Calculations on a lone Na ad-atom on Zn(0001) with r2SCAN+rVV10 yield a d$_{min}$(adatom–Zn) at the saddle point of the lowest-energy hopping path of 2.88 Å, a height above the topmost atom of the clean surface at the saddle point of the lowest-barrier hop of 2.34 Å, a q$_{Bader}$ at the saddle point of the easiest hop of 0.85 e and an absolute Hirshfeld spin moment of the adatom at the saddle point of the easiest hop of 0.00 μ_B.